Relaxed structures from a DFT study of interstitial Na in YAl3N4 (Cm)

They can include metastable forms and reference structures, such as a clean host or a free molecule. Learned potentials proposed many of the starting structures, and made any amorphous part.

A periodic cell (Al27N36NaY9, charge -1), relaxed in HSE06:
73
Lattice="0 -9.8123 0 9.1326 0 5.0285 -8.6343 -4.9061 5.0669" pbc="T T T"
N 0.222 -8.184 1.399
N 0.22 -4.952 1.399
N 0.21 -1.663 1.367
N 2.778 -6.564 2.442
Al 1.735 -1.658 2.418
Al -1.291 -8.178 2.504
Al 1.75 -8.215 2.483
Al -1.292 -4.956 2.505
Al 1.749 -4.914 2.482
Al -1.283 -1.662 2.489
N 2.78 -9.849 2.577
N 2.78 -3.278 2.575
Al 4.677 -9.831 2.675
Al 4.677 -3.303 2.674
Al 4.672 -6.567 2.751
N -1.332 -9.827 3.448
N -1.347 -6.567 3.515
N -1.335 -3.306 3.451
N -4.573 -9.912 3.609
N 4.955 -8.217 3.618
N -4.637 -6.566 3.635
N 4.957 -4.917 3.617
N -4.576 -3.213 3.608
N 5.025 -1.661 3.563
Al -5.508 -8.26 3.813
Al -5.507 -4.872 3.813
N 0.982 -11.47 4.192
N 1.029 -8.197 4.245
N 1.029 -4.931 4.245
Al 6.535 -8.211 4.515
Al 6.536 -4.917 4.516
Al 6.574 -1.658 4.522
Al 0.202 -9.833 4.59
Al 0.205 -6.564 4.638
Al 0.2 -3.295 4.591
Y 3.171 -1.66 4.695
Y 3.182 -8.283 4.902
Y 3.184 -4.848 4.9
Y -8.49 -11.473 5.05
Y -2.851 -9.819 5.042
Y -2.858 -3.315 5.043
Y -8.309 -8.22 5.075
Y -2.929 -6.567 5.086
Y -8.313 -4.918 5.076
Na -5.479 -11.457 5.29
N 3.385 -6.565 6.169
N 3.402 -10.002 6.32
N 3.398 -3.131 6.319
N -2.748 -11.473 6.397
N -2.655 -8.207 6.419
N 6.174 -8.164 6.432
N 6.173 -4.968 6.434
N -2.656 -4.927 6.42
N 6.175 -1.66 6.446
N -0.119 -13.095 6.519
N -0.12 -9.845 6.518
N -0.067 -6.564 6.553
Al 5.311 -9.773 6.898
Al 5.14 -6.566 6.886
Al 5.308 -3.358 6.898
Al -1 -11.47 7.145
Al 1.655 -9.833 7.238
Al -0.937 -8.186 7.183
Al 1.772 -6.566 7.204
Al -0.938 -4.941 7.182
Al 1.657 -3.3 7.239
Al 3.654 -11.47 7.736
N 1.913 -8.209 8.113
N 1.913 -4.923 8.117
N 1.874 -11.472 8.217
N -1.269 -11.469 9.037
N -1.175 -8.212 9.087
N -1.176 -4.914 9.086

A periodic cell (Al27N36NaY9, charge +1), relaxed in DD-RSH-CAM:
73
Lattice="0 -9.8123 0 9.1326 0 5.0285 -8.6343 -4.9061 5.0669" pbc="T T T"
N -0.304 -8.185 1.237
N -0.004 -4.895 1.347
N -0.002 -1.665 1.346
Al 1.415 -8.183 1.975
Al 1.735 -4.967 2.033
Al 1.736 -1.586 2.034
Al -1.396 -4.926 2.503
Al -1.395 -1.633 2.502
Al -1.502 -8.187 2.585
N -1.194 -3.279 3.446
N -1.322 -9.842 3.548
N -1.322 -6.53 3.547
N 4.871 -4.878 3.549
N 4.873 -1.684 3.549
N 4.972 -8.187 3.639
N 1.168 -8.181 3.859
N 1.276 -4.945 3.914
N 1.278 -1.605 3.914
N -4.665 -13.087 4.04
N -4.72 -9.842 3.977
N -4.72 -6.524 3.978
N 7.167 -6.504 3.995
N 7.168 -0.053 3.994
Al -5.676 -11.454 4.416
Al -5.674 -4.911 4.414
Al 0.436 -3.276 4.382
Al 0.337 -9.814 4.457
Al -5.56 -8.184 4.467
Al 0.337 -6.55 4.458
Al 6.41 -4.787 4.681
Al 6.41 -1.77 4.682
Al 6.503 -8.185 4.838
Y 3.172 -8.186 4.9
Y 3.22 -4.923 4.991
Y -2.613 -3.283 5.016
Y 3.222 -1.632 4.99
Y -8.574 -11.413 5.055
Y -2.826 -9.862 5.146
Y -8.547 -8.188 5.082
Y -2.826 -6.512 5.144
Y -8.574 -4.956 5.057
N -6.358 -14.662 6.243
N -6.358 -11.515 6.245
N 3.345 -9.781 6.291
N 3.345 -6.589 6.29
N 3.383 -3.278 6.33
N -2.41 -11.517 6.431
N -2.56 -8.187 6.425
N -2.409 -4.859 6.431
N 0.188 -3.278 6.414
N 0.134 -9.783 6.481
N -5.856 -8.183 6.55
N 0.134 -6.586 6.481
Na -4.714 -13.089 6.615
N 5.986 -4.899 6.596
N 5.986 -1.656 6.596
N 5.938 -8.183 6.673
Al -0.644 -11.452 7.046
Al -0.644 -4.917 7.047
Al 4.98 -9.818 7.165
Al -0.846 -8.185 7.15
Al 4.979 -6.548 7.166
Al 5.01 -3.278 7.183
Al 1.887 -9.789 7.421
Al 1.887 -6.585 7.421
Al 1.887 -3.28 7.392
Al -3.994 -8.187 7.581
Al -3.098 -11.425 8.081
Al -3.098 -4.949 8.08
N 1.91 -11.455 8.32
N 1.91 -4.917 8.321
N 2.003 -8.186 8.435
N -1.328 -8.184 9.076

A periodic cell (Al27N36NaY9, net moment 1 μB), relaxed in DD-RSH-CAM with forces of up to 0.14 eV/Å left:
73
Lattice="0 -9.8123 0 9.1326 0 5.0285 -8.6343 -4.9061 5.0669" pbc="T T T"
N -0.28 -8.183 1.243
N -0.009 -4.905 1.353
N -0.012 -1.657 1.358
Al 1.441 -8.183 1.972
Al 1.733 -4.969 2.037
Al 1.73 -1.586 2.04
Al -1.407 -11.434 2.534
Al -1.401 -4.94 2.527
Al -1.489 -8.185 2.588
N -1.163 -3.285 3.433
N -1.293 -9.81 3.539
N -1.296 -6.558 3.54
N 4.881 -4.88 3.545
N 4.88 -1.681 3.543
N 4.972 -8.187 3.677
N 1.282 -11.414 3.92
N 1.201 -8.181 3.861
N 1.282 -4.952 3.917
N -4.737 -13.095 3.985
N -4.728 -9.824 3.985
N -4.727 -6.54 3.987
N 7.162 -6.505 4.049
N 7.162 -0.052 4.046
Al -5.665 -11.445 4.413
Al -5.67 -4.925 4.414
Al 0.437 -3.279 4.394
Al 0.347 -9.805 4.454
Al -5.558 -8.183 4.476
Al 0.346 -6.56 4.454
Al 6.41 -4.789 4.689
Al 6.41 -1.768 4.688
Y 3.181 -8.186 4.924
Al 6.499 -8.185 4.867
Y -2.691 -3.276 4.868
Y 3.227 -4.933 4.979
Y 3.228 -1.623 4.978
Y -8.571 -11.418 5.055
Y -2.809 -9.924 5.132
Y -8.554 -8.188 5.1
Y -2.807 -6.453 5.139
Y -8.575 -4.951 5.063
N -6.347 -14.667 6.248
N -6.343 -11.513 6.248
N 3.344 -9.788 6.305
N 3.342 -6.582 6.305
N 3.37 -3.279 6.299
N -2.562 -8.187 6.401
N 0.229 -3.278 6.419
N -2.4 -11.567 6.466
N 0.134 -9.788 6.476
N 0.132 -6.582 6.476
N -2.4 -4.809 6.463
Na -4.66 -13.093 6.615
N -5.873 -8.183 6.554
N 5.975 -4.894 6.595
N 5.974 -1.66 6.593
N 5.938 -8.183 6.692
Al -0.648 -11.476 7.016
Al -0.649 -4.893 7.017
Al -0.861 -8.187 7.141
Al 4.978 -9.821 7.183
Al 4.977 -6.547 7.184
Al 4.987 -3.277 7.156
Al 1.879 -9.789 7.427
Al 1.877 -6.583 7.427
Al 1.905 -3.281 7.401
Al -3.974 -8.187 7.569
Al -3.076 -11.436 8.098
Al -3.076 -4.936 8.097
N 1.914 -11.45 8.323
N 1.908 -4.924 8.326
N 1.989 -8.185 8.444
N -1.327 -8.185 9.079

A periodic cell (Al27N36NaY9, charge -1, net moment 2 μB), relaxed in DD-RSH-CAM with forces of up to 0.13 eV/Å left:
73
Lattice="0 -9.8123 0 9.1326 0 5.0285 -8.6343 -4.9061 5.0669" pbc="T T T"
N 0.224 -8.185 1.401
N 0.222 -4.95 1.401
N 0.215 -1.663 1.371
N 2.777 -6.564 2.443
Al 1.734 -1.658 2.43
Al -1.289 -8.179 2.504
Al 1.749 -8.215 2.488
Al -1.29 -4.955 2.505
Al 1.749 -4.914 2.487
Al -1.278 -1.662 2.491
N 2.779 -9.85 2.596
N 2.779 -3.277 2.594
Al 4.675 -9.831 2.678
Al 4.67 -6.567 2.747
Al 4.676 -3.303 2.677
N -1.327 -9.827 3.452
N -1.342 -6.566 3.514
N -1.33 -3.307 3.455
N -4.569 -9.912 3.6
N 4.952 -8.215 3.616
N -4.632 -6.566 3.623
N 4.953 -4.919 3.615
N -4.571 -3.213 3.6
N 5.019 -1.661 3.564
Al -5.501 -8.259 3.793
Al -5.501 -4.873 3.793
N 0.981 -11.47 4.196
N 1.029 -8.196 4.245
N 1.029 -4.932 4.244
Al 6.528 -8.21 4.509
Al 6.529 -4.918 4.51
Al 6.564 -1.658 4.516
Al 0.205 -9.833 4.591
Al 0.208 -6.564 4.636
Al 0.203 -3.296 4.592
Y 3.17 -1.661 4.702
Y 3.182 -8.285 4.902
Y 3.184 -4.847 4.901
Y -2.853 -9.817 5.043
Y -2.859 -3.317 5.044
Y -8.49 -11.473 5.053
Y -8.318 -8.22 5.077
Y -2.929 -6.567 5.085
Y -8.321 -4.918 5.078
Na -5.475 -11.457 5.287
N 3.383 -6.565 6.169
N 3.4 -10.004 6.324
N 3.397 -3.13 6.322
N -2.746 -11.473 6.397
N -2.658 -8.206 6.421
N 6.173 -8.168 6.427
N 6.173 -4.964 6.429
N -2.658 -4.928 6.422
N 6.181 -1.66 6.443
N -0.115 -13.097 6.52
N -0.116 -9.844 6.519
N -0.066 -6.564 6.551
Al 5.311 -9.777 6.895
Al 5.142 -6.566 6.879
Al 5.309 -3.354 6.894
Al -0.998 -11.47 7.144
Al 1.657 -9.833 7.244
Al -0.939 -8.186 7.18
Al 1.773 -6.566 7.207
Al -0.94 -4.941 7.179
Al 1.658 -3.301 7.244
Al 3.65 -11.471 7.735
N 1.917 -8.209 8.116
N 1.916 -4.924 8.12
N 1.877 -11.472 8.218
N -1.27 -11.469 9.035
N -1.182 -8.211 9.083
N -1.183 -4.914 9.082

A periodic cell (Al27N36NaY9, net moment 1 μB), relaxed in DD-RSH-CAM with forces of up to 0.11 eV/Å left:
73
Lattice="0 -9.8123 0 9.1326 0 5.0285 -8.6343 -4.9061 5.0669" pbc="T T T"
N 0.23 -8.186 1.399
N 0.239 -4.956 1.401
N 0.216 -1.648 1.368
N 2.764 -3.28 2.401
Al 1.743 -1.647 2.414
Al -1.264 -8.178 2.519
Al 1.745 -8.218 2.488
N 2.777 -6.575 2.453
Al -1.274 -4.95 2.507
Al 1.762 -4.926 2.495
Al -1.26 -1.664 2.5
N 2.778 -9.843 2.6
Al 4.669 -9.833 2.676
Al 4.647 -3.304 2.663
Al 4.664 -6.567 2.752
Al -5.437 -8.227 3.363
N -1.33 -9.832 3.455
N -1.329 -6.557 3.514
N -1.312 -3.309 3.454
N -4.577 -9.862 3.616
N 4.948 -8.217 3.619
N -4.609 -6.582 3.632
N 4.914 -4.91 3.629
N -4.569 -3.204 3.61
N 4.993 -1.67 3.568
Al -5.493 -4.878 3.8
N 0.999 -11.478 4.19
N 1.023 -8.198 4.248
N 1.065 -4.925 4.26
Al 6.522 -8.211 4.507
Al 6.508 -4.911 4.501
Al 6.549 -1.658 4.509
Al 0.208 -9.839 4.592
Al 0.217 -6.56 4.637
Al 0.216 -3.297 4.599
Y 3.168 -1.636 4.731
Y 3.18 -8.287 4.885
Y 3.194 -4.887 4.974
Y -2.842 -3.323 5.048
Y -8.519 -11.476 5.059
Y -2.851 -9.82 5.051
Y -8.37 -8.213 5.095
Y -2.911 -6.566 5.09
Y -8.334 -4.914 5.074
Na -5.479 -11.533 5.305
N 3.396 -6.631 6.25
N 3.395 -3.119 6.331
N -2.756 -11.475 6.401
N 3.395 -9.965 6.364
N -2.672 -8.211 6.423
N 6.194 -8.167 6.44
N -2.66 -4.93 6.427
N 6.174 -4.949 6.427
N 6.187 -1.663 6.449
N -0.117 -13.093 6.526
N -0.123 -9.843 6.525
N -0.073 -6.568 6.557
Al 5.382 -9.8 6.904
Al 5.208 -6.545 6.881
Al 5.311 -3.341 6.905
Al -1.012 -11.473 7.148
Al -0.962 -8.189 7.18
Al 1.728 -6.562 7.236
Al -0.948 -4.935 7.184
Al 1.62 -9.843 7.274
Al 1.653 -3.294 7.253
Al 3.645 -11.456 7.757
N 1.925 -4.921 8.121
N 1.873 -11.47 8.24
N 1.9 -8.212 8.191
N -1.295 -11.461 9.034
N -1.2 -8.21 9.085
N -1.195 -4.917 9.084

A periodic cell (Al27N36NaY9, net moment 1 μB), relaxed in HSE06 with forces of up to 0.19 eV/Å left:
73
Lattice="0 -9.8123 0 9.1326 0 5.0285 -8.6343 -4.9061 5.0669" pbc="T T T"
N 0.228 -8.184 1.398
N 0.24 -4.957 1.401
N 0.214 -1.647 1.36
N 2.767 -3.279 2.385
Al 1.74 -1.648 2.403
Al -1.267 -8.176 2.52
Al 1.743 -8.217 2.486
N 2.777 -6.576 2.454
Al -1.274 -4.949 2.508
Al 1.763 -4.925 2.493
Al -1.261 -1.661 2.496
N 2.779 -9.843 2.584
Al 4.673 -9.832 2.674
Al 4.65 -3.304 2.662
Al 4.666 -6.565 2.756
Al -5.44 -8.225 3.361
N -1.319 -3.306 3.449
N -1.339 -9.831 3.452
N -1.338 -6.555 3.514
N -4.581 -9.863 3.625
N 4.954 -8.217 3.623
N -4.614 -6.577 3.647
N 4.919 -4.908 3.633
N -4.572 -3.204 3.619
N 5.003 -1.669 3.567
Al -5.5 -4.874 3.827
N 0.997 -11.478 4.186
N 1.021 -8.199 4.252
N 1.065 -4.926 4.263
Al 6.531 -8.213 4.515
Al 6.516 -4.911 4.506
Al 6.561 -1.658 4.514
Al 0.2 -9.84 4.592
Al 0.212 -6.56 4.639
Al 0.21 -3.297 4.598
Y 3.169 -1.637 4.721
Y 3.18 -8.289 4.881
Y -2.854 -9.82 5.05
Y 3.196 -4.893 4.976
Y -2.841 -3.323 5.046
Y -8.519 -11.473 5.056
Y -8.36 -8.218 5.092
Y -2.913 -6.57 5.094
Y -8.321 -4.91 5.069
Na -5.487 -11.535 5.307
N 3.399 -6.638 6.249
N 3.397 -3.119 6.324
N -2.759 -11.477 6.399
N 3.396 -9.965 6.36
N -2.668 -8.214 6.423
N 6.192 -8.162 6.445
N 6.176 -4.951 6.43
N -2.657 -4.93 6.425
N 6.185 -1.665 6.449
N -0.121 -13.093 6.525
N -0.129 -9.847 6.524
N -0.076 -6.569 6.559
Al 5.383 -9.8 6.909
Al 5.208 -6.542 6.889
Al 5.313 -3.343 6.91
Al -1.017 -11.475 7.151
Al -0.96 -8.19 7.184
Al 1.728 -6.561 7.23
Al -0.947 -4.936 7.188
Al 1.652 -3.291 7.246
Al 1.618 -9.844 7.27
Al 3.647 -11.459 7.755
N 1.924 -4.919 8.113
N 1.868 -11.47 8.241
N 1.893 -8.211 8.186
N -1.292 -11.462 9.037
N -1.19 -8.211 9.09
N -1.184 -4.918 9.088
